1. Al₅InN₆ (#156): HSE06@PBE theoretical smallest direct gap 2.623 eV
2. Sb2S3, sheet, +2.25% biaxial strain in its plane: r²SCAN theoretical smallest direct gap 1.504 eV
3. Zn₂PBr (#160), +1% isotropic strain within the (0001) plane: r2SCAN+rVV10 theoretical smallest direct gap 0.269 eV
4. WNbAgO₆ (#146): PBE0@PBE theoretical smallest direct gap 4.502 eV
5. zinc-blende GaAs, P = 4 GPa: PBEsol0 theoretical smallest direct gap 1.730 eV; vs expt.: GaAs (cubic, F-43m) at ambient pressure: band gap 1.4 eV (298 K)
6. ZrHfSi₂O₈ (#119), +6.75% [110]/[001] shear strain: GGA-PBE theoretical smallest direct gap 4.976 eV
7. Mo₂SeTe₃ (#156), [0001] axis strained by -3%, remaining dimensions unchanged: LDA theoretical smallest direct gap 0.943 eV
8. ZrS₂, two-dimensional crystal, in the unit cell of SnS₂: HSE06@PBE theoretical smallest direct gap 2.902 eV
9. tetragonal TiPbO₃: HSE theoretical smallest direct gap 3.379 eV
10. PbBrI (#156): r2SCANh theoretical smallest direct gap 3.285 eV
11. hexagonal diamond Si (P63/mmc), -2.25% biaxial strain in the (0001) plane: SCC-DFTB (tight binding) theoretical smallest direct gap 1.352 eV; vs expt.: unstrained Si (phase not stated): smallest direct gap 3.4 eV (4.2 K, at the Γ point)
12. Zn₂PI, two-dimensional crystal, in the unit cell of Zn₂PBr: PBE+D3(BJ) theoretical smallest direct gap 1.198 eV